Relaxed structures from a DFT study of these cases, among others:
- the reaction AlH2* + F* + H2(g) → AlH3* + HF(g) at a top Al atom (originally bonded to 6 F) on α-AlF3(01-12) at its sixfold site
- the reaction AlH3* → Al vacancy + AlH3(g) at a top Al atom (originally bonded to 6 F) on α-AlF3(01-12) at its sixfold site
- the reaction Al* + 3 F* → Al vacancy + AlF3(g) at a top Al atom (originally bonded to 6 F) on α-AlF3(01-12) at its sixfold site
- the reaction Al* + 3 F* + 3 H2(g) → Al vacancy + AlH3(g) + 3 HF(g) at a top Al atom (originally bonded to 6 F) on α-AlF3(01-12) at its sixfold site
- the vacancy left by removing a top Al atom (originally bonded to 6 F) and 3 F on α-AlF3(01-12) at its sixfold site
- the etch reaction AlF3(s) + 3 H2(g) → AlH3(g) + 3 HF(g) of bulk AlF3 (R-3c)
- gaseous AlH3
- the reaction AlH2* + F* + SiH4(g) → AlH3* + SiH3F(g) at a top Al atom (originally bonded to 6 F) on α-AlF3(01-12) at its sixfold site

They can include metastable forms and reference structures, such as a clean host or a free molecule. Learned potentials proposed many of the starting structures, and made any amorphous part.

A slab (Al48F141H3), relaxed in r2SCAN+rVV10 with the first 56 atoms held:
192
Lattice="13.872 0 0 0.5614 13.8607 0 0 0 30" pbc="T T F"
F 6.68 0.451 6
F 13.616 0.451 6.001
F 3.353 3.916 6
F 10.285 3.914 6.001
F 6.958 7.379 6.001
F 13.898 7.383 6
F 3.633 10.847 6
F 10.57 10.849 6
F 1.965 0.369 7.363
F 8.901 0.369 7.363
F 3.991 1.794 7.396
F 10.927 1.794 7.397
F 5.574 3.834 7.363
F 12.509 3.834 7.362
F 0.663 5.26 7.395
F 7.6 5.259 7.396
F 2.246 7.3 7.363
F 9.181 7.299 7.362
F 4.272 8.725 7.396
F 11.207 8.725 7.395
F 5.854 10.765 7.363
F 12.791 10.765 7.363
F 0.944 12.19 7.396
F 7.88 12.19 7.396
Al 0.153 0.141 7.579
Al 7.089 0.141 7.579
Al 3.762 3.606 7.579
Al 10.697 3.606 7.58
Al 0.434 7.072 7.579
Al 7.37 7.071 7.579
Al 4.042 10.536 7.579
Al 10.978 10.537 7.579
Al 3.605 0.18 7.966
Al 10.541 0.18 7.967
Al 0.277 3.646 7.966
Al 7.214 3.645 7.967
Al 3.886 7.111 7.966
Al 10.822 7.111 7.965
Al 0.559 10.576 7.966
Al 7.494 10.576 7.966
F 6.93 1.913 8.076
F 13.866 1.913 8.076
F 2.002 3.298 8.083
F 8.938 3.297 8.086
F 3.603 5.378 8.076
F 10.539 5.378 8.075
F 5.611 6.763 8.085
F 12.546 6.763 8.082
F 7.211 8.843 8.075
F 14.147 8.843 8.077
F 2.283 10.227 8.084
F 9.219 10.228 8.083
F 3.883 12.308 8.076
F 10.819 12.308 8.077
F 5.891 13.693 8.084
F 12.827 13.693 8.084
F 4.14 3.339 9.424
F 11.077 3.34 9.426
F 0.812 6.801 9.423
F 7.749 6.803 9.423
F 4.421 10.269 9.422
F 11.358 10.274 9.425
F 1.086 13.736 9.428
F 8.027 13.737 9.423
F 3.295 0.602 9.617
F 10.239 0.602 9.619
F 6.902 4.071 9.615
F 13.837 4.066 9.616
F 3.575 7.532 9.616
F 10.512 7.528 9.616
F 7.181 11 9.613
F 14.12 11 9.615
F 5.458 0.6 10.882
F 12.39 0.591 10.914
F 0.665 2.012 10.883
F 7.607 2.018 10.877
F 2.13 4.058 10.878
F 9.069 4.064 10.877
F 4.276 5.479 10.884
F 11.214 5.479 10.898
F 5.738 7.526 10.88
F 12.676 7.525 10.879
F 0.951 8.942 10.877
F 7.885 8.943 10.871
F 2.413 10.992 10.873
F 9.348 10.994 10.873
F 4.56 12.411 10.883
F 11.499 12.413 10.896
Al 0.277 0.272 11.147
Al 7.208 0.277 11.142
Al 3.883 3.74 11.142
Al 10.818 3.739 11.144
Al 0.555 7.204 11.14
Al 7.491 7.207 11.14
Al 4.164 10.671 11.14
Al 11.099 10.671 11.145
Al 0.701 10.67 11.349
Al 7.635 10.672 11.347
Al 3.748 0.278 11.355
Al 10.673 0.276 11.362
Al 0.417 3.742 11.351
Al 7.355 3.746 11.35
Al 4.026 7.208 11.353
Al 10.962 7.212 11.355
F 3.495 2.041 11.616
F 10.429 2.039 11.621
F 5.601 3.42 11.612
F 12.535 3.417 11.612
F 7.104 5.51 11.612
F 14.04 5.505 11.615
F 2.272 6.883 11.611
F 9.209 6.886 11.613
F 3.775 8.972 11.615
F 10.711 8.973 11.611
F 5.88 10.347 11.606
F 12.82 10.347 11.608
F 7.382 12.435 11.61
F 14.325 12.434 11.618
F 2.556 13.814 11.614
F 9.486 13.811 11.605
F 6.929 0.748 12.874
F 13.854 0.74 12.884
F 3.57 4.202 12.878
F 10.509 4.184 12.887
F 7.185 7.672 12.878
F 14.122 7.668 12.878
F 3.856 11.136 12.876
F 10.791 11.132 12.875
F 4.142 0.007 13.073
F 11 0.015 13.112
F 0.809 3.468 13.071
F 7.757 3.488 13.066
F 4.414 6.932 13.071
F 11.357 6.956 13.075
F 1.106 10.388 13.061
F 8.026 10.373 13.056
F 8.158 12.512 14.339
F 4.272 2.142 14.419
F 5.727 4.096 14.393
F 12.657 4.058 14.41
F 0.919 5.603 14.419
F 7.87 5.616 14.427
F 2.399 7.546 14.422
F 9.339 7.566 14.414
F 4.539 9.066 14.409
F 11.487 9.099 14.438
F 6.013 11.007 14.397
F 12.967 11.043 14.38
F 1.246 12.531 14.384
Al 0.399 0.401 14.529
Al 7.375 0.399 14.521
H 9.02 0.539 14.531
F 2.141 0.623 14.451
F 11.144 2.126 14.516
Al 3.986 3.876 14.526
Al 10.913 3.882 14.54
Al 0.656 7.346 14.529
Al 7.595 7.354 14.529
Al 4.272 10.806 14.524
Al 11.211 10.854 14.539
Al 3.923 0.39 14.923
Al 0.553 3.851 14.912
Al 7.482 3.867 14.91
Al 4.165 7.323 14.916
Al 11.102 7.35 14.917
Al 0.844 10.794 14.899
Al 7.779 10.795 14.895
Al 10.813 0.333 14.964
F 5.727 0.096 15.084
F 12.636 0.064 15.09
F 0.256 2.046 15.132
F 7.232 2.065 15.103
F 2.355 3.558 15.099
F 9.285 3.595 15.125
F 3.867 5.52 15.135
F 10.817 5.535 15.123
F 5.966 7.03 15.098
F 12.902 7.039 15.107
F 0.542 8.996 15.129
F 7.474 8.995 15.14
F 2.644 10.492 15.099
F 9.571 10.505 15.092
H 11.11 12.389 15.134
F 4.169 12.45 15.136
H 10.493 0.57 16.482
F 3.646 0.807 16.506
F 0.245 4.26 16.493
F 7.155 4.263 16.49
F 3.872 7.742 16.496
F 10.799 7.742 16.502
F 0.546 11.237 16.473
F 7.48 11.25 16.466
